First-principles data

We ran HSE06 on S on C's site next to a vacancy of Si in 4H-SiC (P63mc) (4H polytype, charge 0, spin 1, on the hexagonal site of C and the hexagonal site of Si, about Cs symmetry, nucleus: C with 3 Si at 1.82 Å, 3.33 Å from the atom with the most spin) and found that its ¹³C Fermi contact term a is 52.8 MHz, its ¹³C anisotropic hyperfine parameter b (A∥ = a + 2b) is 19.6 MHz, its integrated spin magnetization in the atom's Voronoi volume is 0.442 electrons, its PAW-sphere s spin population of the atom is 0.022 electrons and its p-projected spin magnetization within the atom's PAW sphere is 0.226 electrons.

We ran r2SCAN on HSE06 geometries on Re on C's site in C (Fd-3m) (charge +1, spin 1, about Td symmetry, nucleus: C with 4 C at 1.53 to 1.55 Å, 4.38 Å from the atom with the most spin, mean of 12 alike) (remark: in a test radical the isotropic part was over 25% off the all-electron value) and found that its ¹³C Fermi contact term a is 0.39 MHz and its ¹³C anisotropic hyperfine parameter b (A∥ = a + 2b) is 0.22 MHz.

We ran r2SCAN on HSE06 geometries on C on B's site next to O on N's site in BN (F-43m) (charge +1, spin 1/2, about C3v symmetry, nucleus: C with 3 N at 1.44 Å, part of the defect and with the most spin) (remark: in a test radical the isotropic part was over 25% off the all-electron value) and found that its ¹³C Fermi contact term a is 257 MHz and its ¹³C anisotropic hyperfine parameter b (A∥ = a + 2b) is 90.3 MHz.

When a complex of a hafnium atom occupying a zirconium lattice site and a carbon atom occupying an oxygen lattice site in monoclinic ZrO<sub>2</sub> (charge +1, spin 1/2, on the O site with 3 Zr at a mean 2.09 Å, about C1 symmetry, nucleus: C with 1 O at 1.44 Å, 1 Zr at 2.15 Å and 1 Hf at 2.22 Å, part of the defect and with the most spin) is calculated with PBEsol on HSE06 geometries, the ¹³C Fermi contact term a is 61.9 MHz, the ¹³C anisotropic hyperfine parameter b (A∥ = a + 2b) is 55.9 MHz and the integrated spin magnetization in the atom's Voronoi volume is 0.638 electrons.

We ran HSE06 on a complex of a vacant aluminum site and a carbon atom occupying an aluminum lattice site in α-Al<sub>2</sub>O<sub>3</sub> (R-3c) (charge +1, spin 3/2, about C1 symmetry, nucleus: C with 3 O at 1.28 to 1.29 Å, part of the defect, 6.88 Å from the atom with the most spin) (remark: a state with opposed spins is lower; the ground state is unsure) and found that its ¹³C Fermi contact term a is 0.01 MHz, its ¹³C anisotropic hyperfine parameter b (A∥ = a + 2b) is 0.29 MHz and its integrated spin magnetization in the atom's Voronoi volume is 0.000 electrons.